melt-quenched amorphous InGaZnO$_4$ (quench rate 270 K/ps), O atom (bonded to 1 In and 1 Ga; to 1 In and 2 Ga without the defect; 2.62 Å from the defect) at an O vacancy (charge +2; the missing O was bonded to 2 In and 1 Ga; nearest metals In at 2.6 Å, In at 2.6 Å, Zn at 2.8 Å, In at 2.9 Å and Ga at 3.1 Å) by DFT-r2SCAN (remark: not checked against measurements; a learned potential made the glass; without the cell's charged background, about 0.2 eV higher per unit of positive charge; with the core hole its sign may differ) => initial-state O 1s core-level binding energy shift relative to the O average in the defect-free film -0.35 eV, O 1s binding energy shift in the initial-state approximation, relative to the same atom without the defect -0.28 eV